Ti2AuB2 in Cmmm
functional: PBEsol
ΔH_f: -0.82 eV/atom

MoCu4 in I4/mmm
functional: r2SCAN
ΔH_f: 0.10 eV/atom

Hf2W3 in R-3m
functional: HSE06
ΔH_f: 0.19 eV/atom

NaIn3P2Se2 in P-4m2
functional: MACE-MPA-0 (machine-learned potential)
ΔH_f: -0.52 eV/atom

BaCu in P6_3/mmc
functional: PET-OMAD-S (machine-learned potential)
ΔH_f: 0.03 eV/atom

La2AgAl7 in P-4m2
functional: OFR2
ΔH_f: -0.42 eV/atom

Sr6Ir3Zn2Cd in Cm
functional: LDA
ΔH_f: -0.19 eV/atom

Ir3Zn in P-6m2
functional: MACE-MPA-0 (machine-learned potential)
ΔH_f: -0.03 eV/atom

Co2ZnSi2 in P4/mbm
functional: LDA
remark: doubtful: it includes the strain energy of another functional's geometry
ΔH_f: -0.40 eV/atom

LaAgMg3In2 in P-4m2
functional: r2SCAN+SOC
ΔH_f: -0.29 eV/atom

BaSr3SiGe3 in Pmm2
functional: MS-PBEl
remark: doubtful: it includes the strain energy of another functional's geometry
ΔH_f: -0.56 eV/atom

Hg2PCl2 in C2/m
functional: PBEsol
ΔH_f: -0.49 eV/atom

CuHg2BS4 in I-4
functional: PET-OMAD-S (machine-learned potential)
ΔH_f: -0.29 eV/atom

AgInGa4TeS3Se4 in Cm
functional: PBEsol
ΔH_f: -0.50 eV/atom

SnSbAs2 in Cm
functional: HSE06
remark: doubtful: it includes the strain energy of another functional's geometry
ΔH_f: 0.02 eV/atom

SrYSn4 in I-4m2
functional: r2SCAN
ΔH_f: -0.43 eV/atom

PtMoTe4 in P-6m2
functional: PET-MAD-S 1.6 (machine-learned potential)
remark: doubtful: it includes the strain energy of another functional's geometry
ΔH_f: -0.19 eV/atom

ZnBiTe in Pmn2_1
functional: PBEsol
ΔH_f: -0.02 eV/atom

Ba4TeO3 in Pm-3m
functional: OFR2
ΔH_f: -1.94 eV/atom

HgSn3Te3Se in Amm2
functional: WC
remark: doubtful: it includes the strain energy of another functional's geometry
ΔH_f: -0.24 eV/atom

LiZn2InSe4 in I-42m
functional: HSE06
ΔH_f: -0.94 eV/atom

Au2ZnAsS4 in I-42m
functional: SG4
ΔH_f: 0.00 eV/atom

BaMg3Te4 in P6_3/mmc
functional: BEEF-vdW
ΔH_f: -1.00 eV/atom

FeCoSi4 in I422
functional: WC
remark: doubtful: it includes the strain energy of another functional's geometry
ΔH_f: -0.39 eV/atom

Ge4SnSSe4 in R3m
functional: PET-MAD-S 1.6 (machine-learned potential)
remark: doubtful: it relaxed to a cell whose proportions differ from the given one's by over 8%
ΔH_f: -0.22 eV/atom

AgCu in Pm-3m
functional: r2SCAN
ΔH_f: 0.13 eV/atom

NbW3CN3 in Amm2
functional: r2SCAN
ΔH_f: -0.49 eV/atom

Ga5Al2NAs6 in R3m
functional: PBEsol
ΔH_f: -0.24 eV/atom

Hf2Ir6C in Fm-3m
functional: SCAN
remark: doubtful: it includes the strain energy of another functional's geometry
ΔH_f: -0.70 eV/atom

Si2Sb2Te5Se in P1
functional: r2SCAN
remark: doubtful: it includes the strain energy of another functional's geometry
ΔH_f: -0.18 eV/atom

Sr3CaO4 in Cmmm
functional: MACE-MPA-0+D3(BJ) (machine-learned potential)
ΔH_f: -3.03 eV/atom

In2Ga5P3As4 in R3m
functional: LDA
ΔH_f: -0.30 eV/atom